According to HSE06, ScInN2 [I41/amd] (+0.75% biaxial strain in the (001) plane) has a calculated Eg (direct) of 2.806 eV. When unstrained AgAlTe2 (chalcopyrite, I-42d) is measured, the band gap is 2.35 eV. According to HISS+SOC, AgAlTe2 [I-42d] (+1.6% biaxial strain in the (110) plane) has a calculated Eg (direct) of 2.145 eV.